Calculated properties

Crystal, Symmetry, Functional, Result
tetragonal NaBaHgSb, "P4/nmm, No. 129", AFQMC on cohesion (with the RPA's size correction), cohesive energy by AFQMC 2.30 eV per atom; share of the cohesive energy that comes from correlation 56 %
ScPtSi, P-62m, r2SCAN meta-GGA, volume 16 Å³ per atom